Computed values

At the HSE06 level, DB_As (back bonds to two Ga and one In) near the interface of Al₂O₃ with (110)-oriented In₀.₅Ga₀.₅As (1.1 Å into the In0.5Ga0.5As from interface 2, the lower (110) face of In0.5Ga0.5As against Al2O3, total charge 0, reaction: As-H + H2O → As-OH + H2) (remark: one path at one site in one model; an end point may not be fully relaxed; the path dips below its start; not checked against measurements) shows an energy of the initial state relative to the neutral passivated site alone and H2O in the gas of -0.08 eV.
According to r²SCAN, a Si DB backed by three Si atoms near the Si(001)/HfO₂ interface (0.7 Å into the Si from interface 2, the lower (001) face of Si against HfO2, total charge 0, reaction: Si-H + H2O → Si-OH + H2) (remark: one path at one site in one model; an end point may not be fully relaxed; not checked against measurements) has an energy of the initial state relative to the neutral passivated site alone and H2O in the gas of -0.72 eV.